intermetallic LiAu3Al5 (#44) was studied in r2SCAN, where its D_calc equals 7.46 g/cc, its energy relative to competing phases equals 47 meV per atom, its cohesive energy equals 3.76 eV/atom and its electronic density of states at the Fermi level N(E_F) equals 0.33 per eV per atom.